Calculations on the initial uptake of bis(cyclopentadienyl)dihydridomolybdenum with no inhibitor on TiN(111) with a full O layer on the sites of the next N layer and one third of the O terminated by H, versus amorphous SiO2 (4.1 OH/nm²) (10 Pa precursor partial pressure) with transition-state theory on optB88-vdW//r2SCAN+rVV10 (no better than guessing on published processes) (remark: r2SCAN+rVV10 missed its lab check on sticking probabilities; first steps on ideal surfaces, not a film's selectivity; one patch of a glass that a learned potential made; the limits are for a further step that takes 1 s or no time; the slab has a lower form; this approach missed its lab check on selectivity; uptake on SiO2 may be too high; uptake on oxidised TiN is rough) yield a lower end of the estimated range of log10 of the oxidised TiN versus SiO2 uptake-rate ratio at 150 °C of -5.9, a lower end of the estimated range of log10 of the oxidised TiN versus SiO2 uptake-rate ratio at 250 °C of -4.6, an upper bound of the log10 uptake-rate ratio of oxidised TiN to SiO2 at 150 °C of -3.0 and an upper bound of the log10 uptake-rate ratio of oxidised TiN to SiO2 at 250 °C of -2.5.